Computed values

SrIn5 (Cmmm) | r2SCAN meta-GGA | second-order elastic constant C11 48.5 GPa | second-order elastic constant C12 29.9 GPa | second-order elastic constant C13 36.6 GPa | second-order elastic constant C22 56.8 GPa | second-order elastic constant C23 32.1 GPa | second-order elastic constant C33 41.6 GPa
Rb₂WO₄ (C2/m) | r2SCAN meta-GGA | second-order elastic constant C11 53.9 GPa | second-order elastic constant C12 20.7 GPa | second-order elastic constant C13 17.9 GPa | second-order elastic constant C22 44.4 GPa | second-order elastic constant C23 12.9 GPa | second-order elastic constant C33 64.5 GPa